Simulation summary

Formula & System & Method & Shortest bond length from Mn to oxo [Å] & Longest bond length from Mn to oxo [Å] & Mn–O distance to the hydroxido ligand [Å] \\
\hline
aqueous [MnO3(OH)]⁻ & tetrahedral, doublet & B3LYP-D4/C-PCM with no outer waters & 1.596 & 1.624 & 1.784 \\